DFT results

crystal  space group  system  theory  remark  binding energy to the dislocation in charge state 0 (positive = attractive) [eV]
SiC  P6_3mc, No. 186  He interstitial at an a-type TED, 4H polytype, Burgers vector 1/3⟨11-20⟩, line along [0001], glide plane (1-100), lowest core structure found, one defect per 10.1 Å of line  dielectric-dependent r²SCAN hybrid on r²SCAN geometries  the same calculation in r2SCAN missed its lab check in Si; may not be converged with the cell's size; a better reconstructed core would probably bind less  1.55